Tl2Cr2SnS6 in P-31m was studied in r²SCAN, where its mean Bader charge (Tl) equals 0.65 e, its mean Bader charge (Cr) equals 1.42 e, its mean Bader charge (Sn) equals 1.70 e and its mean Bader charge (S) equals -0.97 e.
Within r2SCAN+rVV10, RbPbVS4 in P21/m is found to have a mean Bader charge (Rb) of 0.84 e, a mean Bader charge (Pb) of 1.16 e, a mean Bader charge (V) of 1.60 e and a mean Bader charge (S) of -0.90 e.
Y3MnGaS7 in P63 was studied in r²SCAN, where its mean Bader charge (Y) equals 2.06 e, its mean Bader charge (Mn) equals 1.20 e, its mean Bader charge (Ga) equals 1.33 e and its mean Bader charge (S) equals -1.24 e.
Ni5RhZn6 in Cmmm was studied in r²SCAN, where its mean Bader charge (Ni) equals -0.21 e, its mean Bader charge (Rh) equals -0.63 e and its mean Bader charge (Zn) equals 0.28 e.
Within r2SCAN+U, Ba4NiFe3O12 in R-3m is found to have a mean Bader charge (Ba) of 1.62 e, a mean Bader charge (Ni) of 1.49 e, a mean Bader charge (Fe) of 1.93 e and a mean Bader charge (O) of -1.14 e.
Within r²SCAN, Ba2LaTaO6 in P21/c is found to have a mean Bader charge (Ba) of 1.58 e, a mean Bader charge (La) of 2.10 e, a mean Bader charge (Ta) of 3.00 e and a mean Bader charge (O) of -1.38 e.
V5Cr4Ni in P4/mmm was studied in r²SCAN, where its mean Bader charge (V) equals 0.55 e, its mean Bader charge (Cr) equals -0.43 e and its mean Bader charge (Ni) equals -1.04 e.
cubic nickel diarsenide was studied in r²SCAN, where its mean Bader charge (Ni) equals 0.10 e and its mean Bader charge (As) equals -0.05 e.